[r2SCAN + T-matrix and Boltzmann transport] ZnInGaO4 (R3m), Mg on Ga's site, ordered model, charge -1, no free-carrier scattering, 1e20 defects/cm³ (remark: this method missed its lab check on dopants that give free carriers; the real, disordered material conducts heat much less well): average defect scattering rate of 1.5 THz phonons from mass contrast alone = 0.21 ns⁻¹, average defect scattering rate of 4 THz phonons from mass contrast alone = 2.7 ns⁻¹